Computed values

Calculations on a short-circuited TiN(111)/AlN(0001)/TiN(111) capacitor with a wurtzite film and Ti-terminated electrodes (d = 16 cation planes, B1-phase TiN strained to be commensurate with the film, one domain, abrupt junctions, P pointing toward higher plane numbers) with r2SCAN+rVV10 (remark: not checked against measurements) yield a density of states at the Fermi level in cation plane 7 of 2.2e-08 per eV per cation, a density of states at the Fermi level in cation plane 8 of 4.8e-09 per eV per cation, a density of states at the Fermi level in cation plane 9 of 1.5e-08 per eV per cation, a density of states at the Fermi level in cation plane 10 of 9.4e-08 per eV per cation, a density of states at the Fermi level in cation plane 11 of 5.6e-07 per eV per cation and a density of states at the Fermi level in cation plane 12 of 3.3e-06 per eV per cation. With r2SCAN+rVV10, we obtain for an MFM capacitor at V = 0 (film: Pca21 Hf0.5Zr0.5O2 (001), both electrodes: Mo (110)) (8 cation planes thick, ordered alloy, at +2% biaxial strain, bcc Mo strained to fit the film, abrupt single-domain model, polarization counted from cubic fluorite, planes counted from the interface that the polarization points away from) (remark: not checked against measurements) a density of states at the Fermi level in cation plane 7 of 0.012 per eV per cation and a density of states at the Fermi level in cation plane 8 of 0.19 per eV per cation.